## HgGa4As4S (R3m)
G0W0 from r2SCAN results
electron energy at the onset of rapid impact ionization from G0W0: 5.92 eV
calculated Eg (G0W0, as used in the ionization rates): 1.19 eV
onset of fast hole impact ionization (II) in one-shot GW: 4.7 eV
G0W0 electron lifetime at 15 eV above the CBM: 0.57 fs

## InNbO4 (P2/c)
r2SCANh, of the electrons alone, at long wavelengths results
Δn: 0.101
index of refraction: 2.140

## Cu2MgSnTe4 (I-42m)
HSE06 results
calculated lowest direct bandgap: 0.91 eV

## Mg5ZnO6 (C2/m)
strained cells' levels (r2SCAN, without spin-orbit coupling) results
CBM deformation potential E_def: 7.5 eV

## LaIr2As2 (P4/nmm)
PBEsol results
D_calc: 12.23 g/cm3
E_compound − E_competing phases: -49 meV atom⁻¹
electronic density of states at the Fermi level N(EF): 0.53 per eV per atom

## MnFe2Ga3 (Cmmm)
r²SCAN results
V/N: 13.2 Å³/atom

## In10SnS14 (Pm)
HSE06 results
calculated band gap Eg: 1.67 eV

## KPd2As2 (I4/mmm)
r2SCAN+rVV10 results
heat of formation: -0.43 eV atom⁻¹

## Sr3GeO5 (I4cm)
r²SCAN results
maximum M2 (longitudinal acoustic mode): 0.77 10⁻¹⁵ s³/kg
largest Brillouin scattering figure of merit n⁷p²/ρv: 37.9 10⁻⁹ m² s/kg
pressure coefficient of the mean refractive index: 3.26 10⁻³ per GPa
stress-optical constant C_max: 3.29 per TPa

## Zr5Si3N (P63/mcm)
r2SCAN, from the optical spectrum results
Drude plasma frequency: 2.67 eV

## chalcopyrite BeGeAs2, temperature: 300, mass of: Be, mass: 65.4
Boltzmann equation in r2SCAN, with Be's mass set to 65.4 results
wave-like tunneling fraction of the lattice thermal conductivity at 300 K from the Boltzmann transport equation in r2SCAN with the mass of one element altered: 1.00 %
r2SCAN BTE 4ph share of heat-carrying phonon scattering at T = 300 K with mass substitution on one element: 7.0 %
κ-weighted median phonon MFP at 300 K with mass substitution on one element (Boltzmann transport, r2SCAN meta-GGA): 120.1 nm
κph,a (300 K, r2SCAN BTE, modified mass for one atomic species): 37.43 W/m·K
b-axis lattice thermal conductivity at 300 K (BTE, r2SCAN) with the atomic mass of one element changed: 37.43 W/m·K
κph ∥ c (300 K, phonon BTE, DFT-r2SCAN, modified mass for one element): 37.05 W/m·K

## Zr2Be2Tl (Cmmm)
the Boltzmann equation for a metal (on r2SCAN's electron-phonon coupling, with PBEsol's spin-orbit correction) results
r2SCAN electron mean free path at 300 K, including any spin-orbit correction: 6.0 nm
resistivity due to phonon scattering at 300 K, calculated with the r2SCAN functional and any correction for spin-orbit interaction: 34.75 μΩ-cm
r2SCAN square-wire resistivity ρ (w = 8 nm, T = 300 K, any SOC correction included): 32.3 μΩ-cm
Drude relaxation time at 300 K (r2SCAN, with any spin-orbit correction): 13.0 fs
ratio of the largest to the smallest principal resistivity: 2.56
phonon contribution to the resistivity at T = 300 K along the best-conducting axis: 24.77 μΩ-cm

## chalcopyrite CuAlTe2, temperature: 300
r²SCAN results
κL along the highest-κ direction at 300 K (r2SCAN, BTE): 9.85 W/m·K
direction-averaged phonon thermal conductivity of the isotopically pure crystal at 300 K from the Boltzmann transport equation with r2SCAN: 10.03 W/m·K
relative weight of four-phonon processes in the scattering of heat-conducting phonons at 300 K (r2SCAN Boltzmann transport): 16.1 %
mean free path above which phonons carry half of the heat at 300 K (Boltzmann transport, r²SCAN): 150.1 nm
κph,a (300 K, r2SCAN BTE): 9.85 W/m·K
b-axis κl at T = 300 K obtained by solving the BTE with the r²SCAN functional: 9.85 W/m·K
lab value: thermal conductivity 0.032 W/(cm K) (chalcopyrite)

## CaGa10O16 (R3m)
Boltzmann equation in r2SCAN results
lattice thermal conductivity anisotropy ratio κ_max/κ_min at 300 K (BTE, r2SCAN): 1.40
lattice thermal conductivity along the least conductive direction at 300 K (BTE, r2SCAN): 3.97 W/m·K
mean relative phonon linewidth at 300 K (r2SCAN): 2.7 %
average κL at 300 K (BTE, r2SCAN): 4.50 W/m·K

## Ca2Rh3Sb (R-3m)
r²SCAN results
V/N: 19.0 Å³/atom

## chalcopyrite CdSnAs2 (I-42d)
r2SCAN+rVV10 results
heat of formation: -0.18 eV atom⁻¹
lab value: formation enthalpy -60.7 kJ/mol

## Ca3MgSe4 (P4/mmm)
r²SCAN results
V/N: 24.8 Å³/atom

## Sr4Cd3Tl (114) (I4/mmm)
r²SCAN results
work function: 2.94 eV

## Pd2In3 (P-3m1)
r²SCAN results
V/N: 20.0 Å³/atom

## CsCl-type FeRh
r²SCAN results
absorption length at 30.4 nm (TDDFT): 13.0 nm
absorption length at 58.4 nm (TDDFT): 6.6 nm
TD-DFT reflectivity R at λ = 30.4 nm: 1.48 %
TD-DFT reflectivity R at λ = 58.4 nm: 14.0 %

## Ba2YCu2CoO7 (Pmmm)
r²SCAN results
photon-energy span of the optically clear window above the lowest-lying plasmon mode: 0.00 eV
photon-energy span of the hyperbolic band: 1.19 eV
CIELAB chroma C*ab: 14
CIE 1976 lightness (L*): 49
a* (+ red, − green): 14
b* component in CIE L*a*b* color space: 2

## GeSbTe3 (R3m)
the Boltzmann equation for a metal (on r2SCAN's electron-phonon coupling, with PBEsol's spin-orbit correction) results
r2SCAN square-wire resistivity ρ (w = 8 nm, T = 300 K, any SOC correction included): 68.8 μΩ-cm
Drude relaxation time at 300 K (r2SCAN, with any spin-orbit correction): 6.7 fs
ratio of the largest to the smallest principal resistivity: 2.40
phonon contribution to the resistivity at T = 300 K along the best-conducting axis: 48.21 μΩ-cm

## BaIrIn6 (102) (P4/mmm)
r²SCAN results
work function: 3.94 eV

## NbFe4Al8 (I4/mmm)
r²SCAN results
calculated band gap Eg: 0.00 eV